Simulation summary

a-InGaZnO4 at a low density of 4.75 g/cm³, Zn atom (bonded to 4 O; 3.08 Å from the defect) at an O vacancy holding two H (charge +2; as one H on metal and a hydroxyl; the missing O was bonded to 2 In, 1 Ga and 1 Zn; nearest metals Ga at 1.9 Å, In at 2.2 Å, In at 2.6 Å, Zn at 2.6 Å and Zn at 3.5 Å) by r2SCAN meta-GGA (remark: such values missed their lab check; a learned potential made the glass) => ⁶⁷Zn C_Q 26.0 MHz, ηQ 0.65
α-cristobalite SiO2(101) with 4.9 single silanols per nm², reaction O-Si(nPr)(OMe)2* + H2O + H2O → O-Si(nPr)(OH)(OMe)* + MeOH + H2O (co-reactant's ligand exchange; following O-H* + Si(nPr)(OMe)3 → O-Si(nPr)(OMe)2* + MeOH; the grafted Si is bonded to one O of the surface), 1.63 nm² cell by RPBE//r²SCAN+rVV10 (remark: r2SCAN+rVV10 missed its lab check on barriers) => Ea from the adsorbed state 1.58 eV, TS energy vs. separated reactants 1.03 eV, activation energy of the reverse reaction starting from the adsorbed products 1.35 eV, overall energy barrier including desorption (largest rise from any state to a later one) 1.58 eV